Compound & Space group & System & Theory & Remark & Result \\
\hline
cubic Mg4SnSiO8 & F-43m & biaxially strained by +1.5% in the (001) plane & rigid-ion Morse (force field) & - & strain energy 2.536 meV per atom; mean in-plane normal stress in the tension-positive convention 2.457 GPa \\
AgCuHgI4 & P222 & +2.4% biaxial strain in the (100) plane, other dimensions held & DFT (PBE) & - & strain energy 3.655 meV per atom; mean in-plane normal stress in the tension-positive convention 0.662 GPa \\
orthorhombic W5Mo2 & Fmmm & +2.4% strain applied along the [010] axis & EAM (force field) & - & strain energy 10.64 meV per atom; σ_uniaxial (tensile > 0) 9.012 GPa \\
tetragonal NaAgCl2 & P4/mmm & ε_biax = +2.4% in the (110) plane, all other strains zero & DFT (PBEsol) & - & strain energy 5.808 meV per atom; mean in-plane normal stress in the tension-positive convention 1.921 GPa \\
ZrO2 & P42/nmc & +3% biaxial strain in the (110) plane & DFT (PBE) & - & strain energy 19.60 meV per atom; mean in-plane normal stress in the tension-positive convention 8.753 GPa \\
trigonal NbWMo2S8 & P3m1 & ε_biax = +2.25% in the (0001) plane, all other strains zero & GFN1-xTB (tight binding) & - & strain energy 10.41 meV per atom; mean in-plane normal stress in the tension-positive convention 4.040 GPa \\
orthorhombic Ba3HfTi2O9 & Pmm2 & -1.6% strain applied along the [010] axis & DFT (r2SCAN) & - & strain energy 3.054 meV per atom; σ_uniaxial (tensile > 0) -4.360 GPa \\
L11 NiCu & R-3m & biaxially strained by -1% in the (0001) plane & PET-OMat-S (machine-learned potential) & - & strain energy 2.751 meV per atom; mean in-plane normal stress in the tension-positive convention -4.054 GPa \\
cubic rubidium bromide & Pm-3m & biaxially strained by +2% in the (001) plane & DFT (LDA) & - & strain energy 3.771 meV per atom; mean in-plane normal stress in the tension-positive convention 0.944 GPa \\
monoclinic Hf4AuAgAl6 & C2/m & biaxially strained by -2% in the (001) plane & MACE-MPA-0 (machine-learned potential) & - & strain energy 13.17 meV per atom; mean in-plane normal stress in the tension-positive convention -6.163 GPa \\
hexagonal HfOsSi & P-62m & +1.2% strain applied along the [11-20] axis & PET-OMAD-S (machine-learned potential) & - & strain energy 1.801 meV per atom; σ_uniaxial (tensile > 0) 3.208 GPa \\
monoclinic TaW6 & C2/m & ε_biax = -3.6% in the (001) plane, all other strains zero & GFN1-xTB (tight binding) & - & strain energy 117.6 meV per atom; mean in-plane normal stress in the tension-positive convention -35.44 GPa \\
rhombohedral ordered PbS0.5Se0.5 & R-3m & biaxially strained by -0.75% in the (0001) plane & PET-MAD-S 1.6 (machine-learned potential) & - & strain energy 0.633 meV per atom; mean in-plane normal stress in the tension-positive convention -0.487 GPa \\
monoclinic GaAlO3 & Cm & uniaxial strain ∥ [001]: +2%, transverse dimensions constant & PET-MAD-S 1.6 (machine-learned potential) & - & strain energy 4.443 meV per atom; σ_uniaxial (tensile > 0) 7.125 GPa \\
monoclinic PtVGeSi & Pm & biaxially strained by +1.5% in the (001) plane & PET-OMat-S (machine-learned potential) & - & strain energy 3.983 meV per atom; mean in-plane normal stress in the tension-positive convention 2.667 GPa \\
Y2GeSnO7 & Cm & -2.25% biaxial strain in the (010) plane & LAK & doubtful: it includes the strain energy of another functional's geometry & strain energy 8.578 meV per atom \\
monoclinic Ta5NbC2N4 & Cm & -1.5% strain applied along the [001] axis & PET-OMat-S (machine-learned potential) & - & strain energy 3.245 meV per atom; σ_uniaxial (tensile > 0) -5.874 GPa \\
monoclinic silica & C2 & biaxially strained by +2% in the (001) plane & DFT (PBE) & - & strain energy 4.764 meV per atom; mean in-plane normal stress in the tension-positive convention 2.381 GPa \\
orthorhombic SnSi2Ge3 & C222 & biaxially strained by -1% in the (001) plane & DFT (PBEsol) & - & strain energy 1.945 meV per atom; mean in-plane normal stress in the tension-positive convention -1.286 GPa \\
Pb2SnTiO6 & R3m & -2% biaxial strain in the (0001) plane & PET-OMAD-S (machine-learned potential) & - & strain energy 9.377 meV per atom; mean in-plane normal stress in the tension-positive convention -5.933 GPa \\
monoclinic HfGe4SiN8 & C2/m & uniaxial strain ∥ [001]: -2.25%, transverse dimensions constant & DFT (PBEsol) & doubtful & strain energy 8.437 meV per atom \\
monoclinic Ta2WMo2 & C2/m & biaxially strained by +0.5% in the (001) plane & PET-MAD-S 1.6 (machine-learned potential) & - & strain energy 0.757 meV per atom; mean in-plane normal stress in the tension-positive convention 1.447 GPa \\
monoclinic Mg2CdZnO4 & Pm & biaxially strained by -0.8% in the (001) plane & DFT (PBEsol) & - & strain energy 0.860 meV per atom; mean in-plane normal stress in the tension-positive convention -1.208 GPa \\
orthorhombic CFTS & Fmm2 & biaxially strained by -1.5% in the (001) plane & SevenNet-l3i5 (machine-learned potential) & - & strain energy 1.799 meV per atom; mean in-plane normal stress in the tension-positive convention -0.969 GPa \\